Simulation summary

1. Zr3La–amorphous Al2O3 interface: r2SCAN with HSE06 band edges (remark: a learned potential made the glass; doubtful) hole barrier 4.97 eV
2. AuCr on amorphous Al2O3: r2SCAN with HSE06 band edges (remark: a learned potential made the glass; doubtful) hole barrier 3.80 eV
3. CuIr on amorphous Al2O3: r2SCAN with HSE06 band edges (remark: a learned potential made the glass; doubtful) hole barrier 3.85 eV
4. W3Ir–amorphous Al2O3 interface: r2SCAN with HSE06 band edges (remark: a learned potential made the glass; doubtful) hole barrier 4.16 eV
5. amorphous Zn0.8Si0.2O1.2 on GaN: r2SCAN with hybrid band edges (remark: a learned potential made the glass) hole barrier 0.822 eV
6. I4/mcm Ta5Si3(110) on Fm-3m PbSe(110): r2SCAN+rVV10 with HSE06 band edges (remark: this method failed a lab check: a barrier's change between two metals on one substrate) hole barrier 0.487 eV
7. amorphous Be0.9In0.1O1.05 on 4H-SiC: r2SCAN with hybrid band edges (remark: a learned potential made the glass) hole barrier 2.55 eV
8. GaNi–amorphous SiO2 interface: r2SCAN with HSE06 band edges (remark: a learned potential made the glass; doubtful) hole barrier 4.86 eV
9. Ir3Ni on amorphous SiO2: r2SCAN with HSE06 band edges (remark: a learned potential made the glass; doubtful) hole barrier 4.58 eV
10. CrY–amorphous HfO2 interface: r2SCAN with HSE06 band edges (remark: a learned potential made the glass; doubtful) hole barrier 4.59 eV
11. Au3Ag–amorphous HfO2 interface: r2SCAN with HSE06 band edges (remark: a learned potential made the glass; doubtful) hole barrier 3.34 eV
12. Hf3Ga on amorphous ZrO2: r2SCAN with HSE06 band edges (remark: a learned potential made the glass; doubtful) hole barrier 4.22 eV
13. CoZn–amorphous ZrO2 interface: r2SCAN with HSE06 band edges (remark: a learned potential made the glass; doubtful) hole barrier 4.08 eV
14. cubic TiN(100)/cubic CsPbBr3(100) interface: r2SCAN+rVV10 with HSE06 band edges (remark: this method failed a lab check: a barrier's change between two metals on one substrate) hole barrier 1.38 eV
15. GaMn on amorphous ZrO2: r2SCAN with HSE06 band edges (remark: a learned potential made the glass; doubtful) hole barrier 3.89 eV
16. amorphous Al0.6Ta0.4O1.9 on GaN: r2SCAN with hybrid band edges (remark: a learned potential made the glass) hole barrier 1.27 eV
17. AuBa on amorphous ZrO2: r2SCAN with HSE06 band edges (remark: a learned potential made the glass; doubtful) hole barrier 4.36 eV
18. Ta–amorphous Al2O3 interface: r2SCAN with HSE06 band edges (remark: a learned potential made the glass; doubtful) hole barrier 4.56 eV
19. IrLu–amorphous HfO2 interface: r2SCAN with HSE06 band edges (remark: a learned potential made the glass; doubtful) hole barrier 4.33 eV
20. IrRu–amorphous SiO2 interface: r2SCAN with HSE06 band edges (remark: a learned potential made the glass; doubtful) hole barrier 4.67 eV
21. Cr3Ag–amorphous ZrO2 interface: r2SCAN with HSE06 band edges (remark: a learned potential made the glass; doubtful) hole barrier 3.95 eV
22. amorphous Si1O1.71N0.19 on GaN: r2SCAN with hybrid band edges (remark: a learned potential made the glass) hole barrier 1.54 eV
23. Be–amorphous SiO2 interface: r2SCAN with HSE06 band edges (remark: a learned potential made the glass; doubtful) hole barrier 5.46 eV
24. Ccce AuSn4(110) on Fm-3m PbTe(100), fit 2: r2SCAN+rVV10 with HSE06 band edges (remark: this method failed a lab check: a barrier's change between two metals on one substrate) hole barrier 0.507 eV
25. amorphous Sc0.7Nb0.3O1.8 on 4H-SiC: r2SCAN with hybrid band edges (remark: a learned potential made the glass) hole barrier 2.31 eV
26. Hf3Bi–amorphous ZrO2 interface: r2SCAN with HSE06 band edges (remark: a learned potential made the glass; doubtful) hole barrier 4.28 eV
27. Ti3Ta–amorphous HfSiO4 interface: r2SCAN with HSE06 band edges (remark: a learned potential made the glass; doubtful) hole barrier 4.62 eV
28. monolayer PbI2 contacted by Mo(111): r2SCAN+rVV10 with HSE06 band edges (remark: this method failed a lab check: a barrier's change between two contacts, against spectra) hole barrier 2.85 eV
29. hexagonal SrAg5(10-10)/cubic CsPbBr3(100) interface: r2SCAN+rVV10 with HSE06 band edges (remark: this method failed a lab check: a barrier's change between two metals on one substrate) hole barrier 0.900 eV
30. monolayer Bi2Te3 contacted by TiTe2: r2SCAN+rVV10 with HSE06 band edges (remark: this method failed a lab check: a barrier's change between two contacts, against spectra) hole barrier 0.713 eV
31. amorphous ZrN0.19O1.71/4H-SiC stack: r2SCAN with hybrid band edges (remark: a learned potential made the glass) hole barrier 1.59 eV
32. amorphous Sr0.6Y0.4O1.2/4H-SiC stack: r2SCAN with hybrid band edges (remark: a learned potential made the glass) hole barrier 2.13 eV